DFT results

strontium pyrovanadate (space group C2/m), Si substituting for vanadium (Si_V)
functional: hybrid DFT (HSE06)
acceptor level (0/-) above E_v: 1.65 eV
acceptor level (0/-) below E_c: 3.24 eV

tetragonal yttrium phosphate, H interstitial defect (H_i)
functional: r²SCAN with HSE06 band edges
transition level (+/-) above E_v: 4.78 eV
transition level (+/-) below E_c: 3.05 eV

Cd7ZnTe8 (space group F-43m), Te vacancy, site 16e at 0.38 0.38 0.38
functional: r²SCAN+rVV10 with HSE06 band edges
remark: further charges may be stable
transition level (2+/0) above E_v: 0.73 eV
transition level (2+/0) below E_c: 0.87 eV

tungsten dichloride dioxide (space group Pmc21), Se substituting for Cl (SeCl)
functional: r²SCAN+rVV10 with HSE06 band edges
remark: further charges may be stable
triple donor level (3+/2+) above E_v: 1.15 eV
triple donor level (3+/2+) below E_c: 2.05 eV
double donor level (2+/+) above E_v: 1.29 eV
double donor level (2+/+) below E_c: 1.91 eV
donor level (+/0) above E_v: 2.09 eV
donor level (+/0) below E_c: 1.11 eV

pyrite-type MgSe2 (space group Pa-3), Cl substituting for Se (ClSe)
functional: hybrid DFT (HSE06)
remark: further charges may be stable
acceptor level (0/-) above E_v: 1.18 eV
acceptor level (0/-) below E_c: 1.46 eV

lithium hydride (space group Fm-3m), Li self-interstitial (Li_i)
functional: r²SCAN with HSE06 band edges
donor level (+/0) above E_v: 3.95 eV
donor level (+/0) below E_c: 0.02 eV

zinc tin antimonide (space group I-42d), Al substituting for Sn (AlSn)
functional: r²SCAN+rVV10 with HSE06 band edges
acceptor level (0/-) above E_v: 0.02 eV
acceptor level (0/-) below E_c: 0.56 eV

SrLuCuS3 (space group Cmcm), Li substituting for Sr (LiSr)
functional: r²SCAN with HSE06 band edges
acceptor level (0/-) above E_v: 0.05 eV
acceptor level (0/-) below E_c: 2.22 eV

CuAlGeS4 (space group I-4), Cr on Cu's site
functional: r²SCAN with HSE06 band edges
remark: further charges may be stable
donor level (+/0) above E_v: 1.40 eV
donor level (+/0) below E_c: 1.58 eV
acceptor level (0/-) above E_v: 2.79 eV
acceptor level (0/-) below E_c: 0.18 eV

monoclinic ZrO2 (space group P21/c), Cl on O's site next to Ge on Zr's site
functional: PBE0
remark: Cl_O–Ge_Zr(+5) may not be converged; the host may rearrange around Cl_O–Ge_Zr(+5)
transition level (5+/+) above E_v: 0.78 eV

Cu2TiSe3 (space group C2/m), Nb substituting for Ti (NbTi)
functional: r²SCAN with HSE06 band edges
remark: further charges may be stable
donor level (+/0) above E_v: 0.52 eV
donor level (+/0) below E_c: 0.32 eV

K5AuP2 (space group P63/mmc), missing Au atom (VAu)
functional: r²SCAN+rVV10 with HSE06 band edges
acceptor level (0/-) above E_v: 0.63 eV
acceptor level (0/-) below E_c: 0.59 eV